Calculations on vapor-phase SiH2 insertion into a bond of IrCl3 producing Ir(SiH2Cl)Cl2 with ωB97X-D3(BJ) yield a 298 K reaction entropy at 1 bar of -148.9 J/(mol K) and a ZPE contribution to the enthalpy of reaction of 18.1 kJ/mol.
Calculations on the gas-phase protolysis Rh(acac)(cod) + CH3OH → Rh(CH3O)(cod) + Hacac (Hacac: acetylacetone (enol), acac: acetylacetonate, cod: 1,5-cyclooctadiene) with ωB97X-D3(BJ) yield a 298 K reaction entropy at 1 bar of 24.8 J/(mol K) and a ZPE contribution to the enthalpy of reaction of -4.3 kJ/mol.
Calculations on the gas-phase reaction CH3CH2SH + Si(OH)3(Si(OH)3) → SiH(OH)3 + Si(OH)3(SCH2CH3) (second reactant: a molecular model of an oxygen vacancy, which is an Si-Si bond; surface modeled: silica) with ωB97X-D3(BJ) yield a 298 K reaction entropy at 1 bar of 0.6 J/(mol K) and a ZPE contribution to the enthalpy of reaction of 2.2 kJ/mol.
With ωB97X-D3(BJ), we obtain for the protonolysis reaction RhCl(CO)2(g) + N2H4(g) → Rh(NH2NH)(CO)2(g) + HCl(g) a 298 K reaction entropy at 1 bar of -28.9 J/(mol K) and a ZPE contribution to the enthalpy of reaction of -8.9 kJ/mol.
Calculations on the gas-phase ligand exchange Rh(hfac)(CO)2 + AlH3 → RhH(CO)2 + AlH2(hfac) (hfac: hexafluoroacetylacetonate) with ωB97X-D3(BJ) yield a 298 K reaction entropy at 1 bar of 43.3 J/(mol K) and a ZPE contribution to the enthalpy of reaction of 4.6 kJ/mol.
With ωB97X-D3(BJ), we obtain for the silyl-transfer reaction SiH2Cl2 + Si2H6 → SiH3SiH2Cl + SiH3Cl in the gas phase a 298 K reaction entropy at 1 bar of 11.5 J/(mol K) and a ZPE contribution to the enthalpy of reaction of 0.6 kJ/mol.
Calculations on the gas-phase reaction MoCl5 + Si(OH)(NH2)3 → Mo(OSi(NH2)3)Cl4 + HCl (second reactant: a molecular model of a silanol on nitride; surface modeled: silicon nitride) with ωB97X-D3(BJ) yield a 298 K reaction entropy at 1 bar of -19.9 J/(mol K) and a ZPE contribution to the enthalpy of reaction of -12.4 kJ/mol.
With ωB97X-D3(BJ), we obtain for the vapor-phase conversion of TiCl4 and SiH3 into TiCl3 and SiH3Cl by an abstraction mechanism a 298 K reaction entropy at 1 bar of 16.9 J/(mol K) and a ZPE contribution to the enthalpy of reaction of 7.8 kJ/mol.